Calculated properties

Ti4Co7Ge6 (#229)
functional: GGA-PBE
remark: doubtful: the average over energy may be far from the value at the Fermi level itself, and can even change the other way
density of states within about 0.4 eV of the Fermi energy: 0.692 states/eV per atom

NaLiNb2Br12 (#7), 2D sheet, 1 layer
functional: PBE+D3(BJ)
E_vac − E_CBM: 5.20 eV

MgZnO2(11-20) slab (#156), 4.9 Å film
functional: GGA-PBEsol
valence band maximum below the vacuum level: 5.74 eV

In3GaN4(010) slab (#8), 3.5 Å film
functional: PBEsol+D3(BJ)
E_vac − E_CBM: 4.06 eV